Simulation summary

samarium zirconate (Fd-3m) by DFT (r2SCAN) -> ρ 6.59 g/cm^3, energy above the lowest-energy combination of other phases -2 meV per atom [measured: density = 6490 kg/m³]
LaInPb₅ (Cm) by DFT (r2SCAN) -> ρ 10.12 g/cm^3, energy above the lowest-energy combination of other phases 79 meV per atom, cohesive energy of the solid 3.16 eV per atom, DOS at the Fermi level 0.43 per eV per atom
LiIn2S3Cl (P4332) by r2SCAN+rVV10 -> ρ 3.94 g/cm^3, energy above the lowest-energy combination of other phases 31 meV per atom, cohesive energy of the solid 3.61 eV per atom
YBeSiN₃ (Cc) by DFT (r2SCAN) -> ρ 4.08 g/cm^3, energy above the lowest-energy combination of other phases 84 meV per atom, cohesive energy of the solid 5.99 eV per atom
Cs₄GeSiAs₄ (I222) by DFT (r2SCAN) -> ρ 4.21 g/cm^3, energy above the lowest-energy combination of other phases 1 meV per atom, cohesive energy of the solid 2.86 eV per atom
Li2CdGeO4 (I-42m) by DFT (r2SCAN) -> ρ 4.77 g/cm^3, energy above the lowest-energy combination of other phases 12 meV per atom, cohesive energy of the solid 4.33 eV per atom
YZrF₇ (P2₁) by DFT (r2SCAN) -> ρ 3.73 g/cm^3, energy above the lowest-energy combination of other phases 19 meV per atom, cohesive energy of the solid 6.00 eV per atom
Ag₂CdSiSe₃S (Cm) by r2SCAN+rVV10 -> ρ 5.33 g/cm^3, energy above the lowest-energy combination of other phases 43 meV per atom, cohesive energy of the solid 3.40 eV per atom
barium tetragermanate (P-6c2) by DFT (r2SCAN) -> ρ 4.78 g/cm^3, energy above the lowest-energy combination of other phases 22 meV per atom, cohesive energy of the solid 5.16 eV per atom [measured: BaGe4O9 (hexagonal): density = 5.09 g/cm³]
Si2S3 (P-31m) by r2SCAN+rVV10 -> ρ 2.21 g/cm^3, energy above the lowest-energy combination of other phases 30 meV per atom, cohesive energy of the solid 4.42 eV per atom
Sr7Cu16MnO24 (P1) by r2SCAN+U -> ρ 5.51 g/cm^3
SnPO4 (C2) by DFT (r2SCAN) -> ρ 4.16 g/cm^3, energy above the lowest-energy combination of other phases 31 meV per atom, cohesive energy of the solid 5.10 eV per atom
BiMgO(PO₄) (P2₁/c) by DFT (r2SCAN) -> ρ 5.66 g/cm^3, energy above the lowest-energy combination of other phases -22 meV per atom, cohesive energy of the solid 5.05 eV per atom
tricalcium silicate (P4/ncc) by DFT (r2SCAN) -> ρ 3.19 g/cm^3, energy above the lowest-energy combination of other phases 17 meV per atom, cohesive energy of the solid 6.08 eV per atom [measured: Ca3SiO5 (alite): density = 3.21 g/cm³]
La4Ti3O12 (R-3) by DFT (r2SCAN) -> ρ 6.32 g/cm^3, energy above the lowest-energy combination of other phases 9 meV per atom, cohesive energy of the solid 7.01 eV per atom
potassium metavanadate (Pbcm) by DFT (r2SCAN) -> ρ 2.93 g/cm^3, energy above the lowest-energy combination of other phases -19 meV per atom, cohesive energy of the solid 5.35 eV per atom [measured: density = 2.9 g/cm³ (orthorhombic, directly measured)]